Calculated properties

crystal, symmetry, system, functional, result
(100)-oriented V2Pd surface, No. 129, 4.4 Å thick film, r2SCAN+D3(BJ), calculated bandgap 0.0 eV
SrCaSb, No. 139, -, MACE-MPA-0 (machine-learned potential), atomic volume 35 Å³ per atom